DFT (r2SCAN) gives the (11-20) surface of Y3Mg3N5 (P63/mmc) a surface energy of 1.92 J/m².
DFT (r2SCAN) gives the (100) facet of TiGeO₄ (I-4m2, #119) a surface energy of 0.85 J/m².
DFT (r2SCAN) predicts that the (11-20) surface of PdZn5 (P-62m) has a surface energy of 0.95 J/m².
DFT (r2SCAN) predicts that the (01-15) surface of MgPdSn (R-3m) has a surface energy of 1.02 J/m².
DFT (r2SCAN) predicts that the (331) facet of LiCuTe (F-43m, #216) has a surface energy of 0.28 J/m².
DFT (r2SCAN) gives the (110) surface of Li3AuCdAlAs3 (C2221) a surface energy of 0.56 J/m².
DFT (r2SCAN) gives the (0001) surface of Rh3Sn2Bi (P-62m) a surface energy of 0.59 J/m².
r²SCAN+rVV10 predicts that the (11-20) surface of Y2AgInTe4 (R3m) has a surface energy of 0.61 J/m².
DFT (r2SCAN) gives the (110) surface of NiAlSi (F-43m) (no spin) a surface energy of 1.79 J/m².
DFT (r2SCAN) predicts that the (110) facet of barium aluminum niobate (Fm-3m, #225) (remark: may be polar) has a surface energy of 3.28 J/m².
DFT (r2SCAN) predicts that the (313) facet of Cr₃Al₂Ge₄ (Fdd2, #43) has a surface energy of 0.95 J/m².
DFT (r2SCAN) predicts that the (001) facet of MgZn₄InAlO₈ (P2₁/c, #14) has a surface energy of 0.58 J/m².
r²SCAN+rVV10 predicts that the (010) facet of LiIn₃GaP₃TeS (C2, #5) (remark: may be polar) has a surface energy of 0.77 J/m².
r²SCAN+rVV10 predicts that the (010) surface of CsBr2Cl5 (P-1) (remark: perhaps lowered by a distortion) has a surface energy of 0.12 J/m².
DFT (r2SCAN) gives the (10-2) facet of BeCdZn₂P₄ (P2₁, #4) a surface energy of 0.70 J/m².
DFT (r2SCAN) predicts that the (311) surface of RbRaYWO6 (F-43m) (remark: may be polar) has a surface energy of 1.28 J/m².
DFT (r2SCAN) gives the (0001) facet of Ga₃B₁₉N₁₆ (P-3m1, #164) a surface energy of 0.06 J/m².
DFT (r2SCAN) gives the (112) surface of VTc4Si3 (I4/mcm) a surface energy of 2.44 J/m².
r²SCAN+rVV10 gives the (10-16) facet of W₂Se₃S (P-6m2, #187) (remark: may be polar) a surface energy of 1.25 J/m².
DFT (r2SCAN) gives the (010) facet of calcium orthogermanate (Pbca, #61) a surface energy of 1.03 J/m².
DFT (r2SCAN) gives the (11-24) facet of KNaPbCd₃O₆ (P3₁12, #151) a surface energy of 0.60 J/m².
r²SCAN+rVV10 gives the (110) facet of Li₂TiSe₃ (C2/m, #12) a surface energy of 0.53 J/m².
DFT (r2SCAN) gives the (021) facet of ScGe₃ (Cmcm, #63) a surface energy of 0.96 J/m².
DFT (r2SCAN) gives the (114) facet of scheelite-type lutetium orthovanadate a surface energy of 1.02 J/m².
DFT (r2SCAN) predicts that the (01-18) facet of Y₂Al₂C₃ (R-3m, #166) has a surface energy of 1.64 J/m².
DFT (r2SCAN) gives the (310) facet of Be₂GeN₂ (Cmc2₁, #36) a surface energy of 1.45 J/m².
DFT (r2SCAN) predicts that the (331) facet of NbReTe (F-43m, #216) (remark: may be polar) has a surface energy of 1.75 J/m².
r²SCAN+rVV10 gives the (20-3) facet of GeAs₂Te₄ (Cm, #8) (remark: may be polar) a surface energy of 0.37 J/m².
r²SCAN+rVV10 predicts that the (131) surface of KTlGa2Te3 (C2/m) has a surface energy of 0.31 J/m².
DFT (r2SCAN) gives the (101) facet of SrWO₂N (Pmma, #51) a surface energy of 1.44 J/m².
DFT (r2SCAN) predicts that the (12-32) facet of CaTb₃Sc₄Te₈ (R-3m, #166) has a surface energy of 0.61 J/m².
DFT (r2SCAN) gives the (110) facet of Cs₃KGe (I-43m, #217) (remark: perhaps lowered by a distortion) a surface energy of 0.10 J/m².